When an additional lithium atom in the amorphous MgAl2O4 matrix (charge q = +1, EF − E_VBM = Eg/2, mean of the per-cell minimum-energy sites) is calculated with DFT (r2SCAN) (remark: not checked against measurements; a learned potential made the glass), the formation energy in the Li-rich limit (bulk Li reference) is -1.98 eV and the solution energy (atomic Li reference) is -3.55 eV.